First-principles data

Compound, Symmetry, Case, Functional, Remark, Result
Ti2FeRh5B2, P4/mbm, "Pd substituting for Rh (14-fold site), 1 in 20", PBEsol, -, density of states within about 0.4 eV of the Fermi energy 0.753 states/eV per atom; spin polarisation in the vicinity of the Fermi level -32.27 %; total spin magnetic moment of the cell 15.11 Bohr magnetons; maximum spin magnetic moment on a single atom 3.078 Bohr magnetons
Au8Cu3, C2/m, "neutral V_{Au} center (site 4 of 4), 33 atoms per supercell", r2SCAN+SOC, -, density of states within about 0.4 eV of the Fermi energy 0.298 states/eV per atom
C2Ge4Si5Sn, P1, "neutral Sn_{Si} center (site 5 of 5), 24 atoms per supercell", LDA, "doubtful: the cells may differ in a second way, such as a distortion that only some of them made, so their differences needn't come from the stated change", density of states within about 0.4 eV of the Fermi energy 0.225 states/eV per atom
osmium monosilicide, Pm-3m, "neutral V_{Si} center, 32 atoms per supercell", TPSS, -, density of states within about 0.4 eV of the Fermi energy 0.366 states/eV per atom
MgZr6Sn, P-6m2, -, HSE06, -, density of states within about 0.4 eV of the Fermi energy 0.607 states/eV per atom
Ag14GaSn, Amm2, "neutral Ag vacancy (site 7 of 7), 32-atom cell", r2SCAN, -, density of states within about 0.4 eV of the Fermi energy 0.279 states/eV per atom
GeTaW, P31m, "Mo_{Ta} center, 1/9 substitution", GAM, -, density of states within about 0.4 eV of the Fermi energy 0.382 states/eV per atom
Y3GaO, Cmcm, -, optB88-vdW, -, density of states within about 0.4 eV of the Fermi energy 0.753 states/eV per atom
ZrNi3Ge2Si2, Pm, "neutral Ge vacancy (6-fold site), 32-atom cell", HSE06, -, density of states within about 0.4 eV of the Fermi energy 0.324 states/eV per atom
NbRu3TaTi, P4mm, -, optB86b-vdW, -, density of states within about 0.4 eV of the Fermi energy 0.763 states/eV per atom
HfNi6Sn, P4/mmm, "Cd_{Sn} center, 1/4 substitution", AM05, "doubtful: the average over energy may be far from the value at the Fermi level itself, and can even change the other way", density of states within about 0.4 eV of the Fermi energy 0.731 states/eV per atom
PdSn3Sr, I4mm, "neutral Sn_{Pd} center, 25 atoms per supercell", r2SCAN+SOC, -, density of states within about 0.4 eV of the Fermi energy 0.320 states/eV per atom
Pd8SbSe2, C2/m, -, mTASK, -, density of states within about 0.4 eV of the Fermi energy 0.464 states/eV per atom
BrCl5Ru2, Amm2, -, r2SCAN+D3(BJ), -, density of states within about 0.4 eV of the Fermi energy 0.695 states/eV per atom
FrPtF6, R-3m, "Co substituting for Pt, 1 in 4", PBEsol, -, density of states within about 0.4 eV of the Fermi energy 0.690 states/eV per atom; spin polarisation in the vicinity of the Fermi level -46.64 %; total spin magnetic moment of the cell 4.999 Bohr magnetons; maximum spin magnetic moment on a single atom 1.289 Bohr magnetons
A15 IrNb3, -, "Co_{Nb} center, 1/24 substitution", rev-vdW-DF2, -, density of states within about 0.4 eV of the Fermi energy 0.830 states/eV per atom
rock-salt InSe, Fm-3m, "W substituting for In, 1 in 16", MS1, -, density of states within about 0.4 eV of the Fermi energy 0.372 states/eV per atom
Al3Cu2Ir, P4/mmm, "neutral Ir_{Cu} center, 24 atoms per supercell", r2SCAN+SOC, -, density of states within about 0.4 eV of the Fermi energy 0.271 states/eV per atom
Ba6N6ORu2, R-3, -, EV93, -, density of states within about 0.4 eV of the Fermi energy 0.378 states/eV per atom; spin polarisation in the vicinity of the Fermi level 50.37 %; maximum spin magnetic moment on a single atom 0.708 Bohr magnetons
Ag3RuSc4, P4/mmm, "neutral V_{Sc} center (13-fold site), 32 atoms per supercell", MGGAC, -, density of states within about 0.4 eV of the Fermi energy 0.773 states/eV per atom
Pt4SSe7, P3m1, "Br_{Se} center (site 1 of 7), 1/21 substitution", SOGGA, -, density of states within about 0.4 eV of the Fermi energy 0.296 states/eV per atom
TiW2, Fd-3m, "neutral V_{W} center, 24 atoms per supercell", LDA, -, density of states within about 0.4 eV of the Fermi energy 0.813 states/eV per atom
NbRhTaTi, P4mm, -, PBEsol, -, density of states within about 0.4 eV of the Fermi energy 0.802 states/eV per atom
Au5Pd5Sr2, Pmmm, "Ba_{Sr} center (next to 6 Au and 12 Pd), 1/4 substitution", WC, -, density of states within about 0.4 eV of the Fermi energy 0.464 states/eV per atom